Calculated properties

gaseous MgCl(SMe)⁻, doublet, anion of: chloro(methanethiolato)magnesium by ωB97X-D3(BJ) → zero-point vibrational energy (ZPVE) 1.086 eV, minimum harmonic frequency ω_min 58 cm^-1, max. harmonic vib. freq. 3143 cm^-1
gaseous MoO2Cl2(OH2)⁺, doublet, cation of: aquadichlorodioxomolybdenum by ωB97X-D3(BJ) → zero-point vibrational energy (ZPVE) 0.942 eV, minimum harmonic frequency ω_min 68 cm^-1, max. harmonic vib. freq. 3844 cm^-1
gaseous Mn(CO)4⁻, triplet, anion of: tetracarbonylmanganese by ωB97X-D3(BJ) → zero-point vibrational energy (ZPVE) 0.890 eV
gaseous HfMe2⁻, doublet, anion of: dimethylhafnium by ωB97X-D3(BJ) → zero-point vibrational energy (ZPVE) 1.765 eV
gaseous FeH(CO)⁻, triplet, anion of: carbonylhydridoiron by ωB97X-D3(BJ) → zero-point vibrational energy (ZPVE) 0.349 eV, minimum harmonic frequency ω_min 262 cm^-1, max. harmonic vib. freq. 1876 cm^-1
gaseous IrCl(PF3)⁺, doublet, cation of: chloro(trifluorophosphine)iridium by ωB97X-D3(BJ) → zero-point vibrational energy (ZPVE) 0.350 eV, minimum harmonic frequency ω_min 28 cm^-1, max. harmonic vib. freq. 1041 cm^-1
gaseous SeMe(SMe)⁻, doublet, anion of: (methanethiolato)(methyl)selenium by ωB97X-D3(BJ) → zero-point vibrational energy (ZPVE) 2.040 eV
gaseous FeCl2(CO)3⁻, doublet, anion of: tricarbonyldichloroiron by ωB97X-D3(BJ) → zero-point vibrational energy (ZPVE) 0.735 eV
gaseous MoF4(NH2)⁺, singlet, cation of: amidotetrafluoromolybdenum by ωB97X-D3(BJ) → zero-point vibrational energy (ZPVE) 1.001 eV, minimum harmonic frequency ω_min 117 cm^-1, max. harmonic vib. freq. 3613 cm^-1
gaseous Ga(MeCp)Me2, name: dimethyl(methylcyclopentadienyl)gallium by ωB97X-D3(BJ) → zero-point vibrational energy (ZPVE) 4.995 eV
gaseous Rh(CO)3(NO), name: tricarbonyl(nitrosyl)rhodium by ωB97X-D3(BJ) → zero-point vibrational energy (ZPVE) 0.855 eV
gaseous Te(SiMe3)F, name: fluoro(trimethylsilyl)tellurium by ωB97X-D3(BJ) → zero-point vibrational energy (ZPVE) 3.107 eV
gaseous SiH(OH)2⁻, singlet, anion of: hydridodihydroxosilicon by ωB97X-D3(BJ) → zero-point vibrational energy (ZPVE) 0.948 eV, minimum harmonic frequency ω_min 212 cm^-1, max. harmonic vib. freq. 3922 cm^-1
gaseous TeH(vinyl)⁻, doublet, anion of: hydrido(vinyl)tellurium by ωB97X-D3(BJ) (remark: the ion is at best metastable) → zero-point vibrational energy (ZPVE) 1.183 eV, minimum harmonic frequency ω_min 150 cm^-1, max. harmonic vib. freq. 3161 cm^-1
gaseous SnCl2(py)⁺, doublet, cation of: dichloro(pyridine)tin by ωB97X-D3(BJ) → zero-point vibrational energy (ZPVE) 2.570 eV
gaseous TaF3(NH2)⁺, singlet, cation of: amidotrifluorotantalum by ωB97X-D3(BJ) → zero-point vibrational energy (ZPVE) 0.869 eV, minimum harmonic frequency ω_min 36 cm^-1, max. harmonic vib. freq. 3581 cm^-1
gaseous MoHCl3, name: trichlorohydridomolybdenum by ωB97X-D3(BJ) → zero-point vibrational energy (ZPVE) 0.289 eV, minimum harmonic frequency ω_min 92 cm^-1, max. harmonic vib. freq. 2069 cm^-1
gaseous Rh(NO), name: nitrosylrhodium by ωB97X-D3(BJ) → zero-point vibrational energy (ZPVE) 0.170 eV
gaseous Au(N2), name: (dinitrogen)gold by ωB97X-D3(BJ) → zero-point vibrational energy (ZPVE) 0.161 eV
gaseous ZrCp⁺, triplet, cation of: (cyclopentadienyl)zirconium by ωB97X-D3(BJ) → zero-point vibrational energy (ZPVE) 2.288 eV
gaseous ZnCl2(AsH3)⁻, doublet, anion of: (arsine)dichlorozinc by ωB97X-D3(BJ) → zero-point vibrational energy (ZPVE) 0.687 eV, max. harmonic vib. freq. 2317 cm^-1
gaseous Sb(CF3)Cl2⁻, doublet, anion of: dichloro(trifluoromethyl)antimony by ωB97X-D3(BJ) → zero-point vibrational energy (ZPVE) 0.408 eV, minimum harmonic frequency ω_min 12 cm^-1, max. harmonic vib. freq. 1154 cm^-1
gaseous Hf(OiPr)2⁻, doublet, anion of: diisopropoxohafnium by ωB97X-D3(BJ) → zero-point vibrational energy (ZPVE) 5.299 eV
gaseous Ti(NCO)(OMe)3⁺, doublet, cation of: (isocyanato)trimethoxotitanium by ωB97X-D3(BJ) → zero-point vibrational energy (ZPVE) 3.728 eV
gaseous MoCp2(NH2)2⁻, doublet, anion of: diamidobis(cyclopentadienyl)molybdenum by ωB97X-D3(BJ) (remark: a ground state's spin is unsure) → zero-point vibrational energy (ZPVE) 5.941 eV
gaseous GaFBr2⁻, doublet, anion of: dibromofluorogallium by ωB97X-D3(BJ) → zero-point vibrational energy (ZPVE) 0.088 eV
gaseous Al(SiH3)Cl2⁺, doublet, cation of: dichloro(silyl)aluminium by ωB97X-D3(BJ) → zero-point vibrational energy (ZPVE) 0.728 eV, minimum harmonic frequency ω_min 34 cm^-1, max. harmonic vib. freq. 2331 cm^-1
gaseous As(SH)2⁻, singlet, anion of: bis(sulfanyl)arsenic by ωB97X-D3(BJ) → zero-point vibrational energy (ZPVE) 0.517 eV, minimum harmonic frequency ω_min 152 cm^-1, max. harmonic vib. freq. 2686 cm^-1
gaseous NiCl2(NMe3)⁺, quartet, in loosely held pieces, cation of: dichloro(trimethylamine)nickel by ωB97X-D3(BJ) → zero-point vibrational energy (ZPVE) 3.330 eV
gaseous HF, name: hydrogen fluoride by ωB97X-D3(BJ) → zero-point vibrational energy (ZPVE) 0.256 eV, ωe 4134 cm^-1
gaseous TiF2Cl2⁺, doublet, cation of: dichlorodifluorotitanium by ωB97X-D3(BJ) → zero-point vibrational energy (ZPVE) 0.205 eV, minimum harmonic frequency ω_min 114 cm^-1, max. harmonic vib. freq. 896 cm^-1
gaseous GaBr3(C2H4)⁻, doublet, anion of: tribromo(ethylene)gallium by ωB97X-D3(BJ) → zero-point vibrational energy (ZPVE) 1.457 eV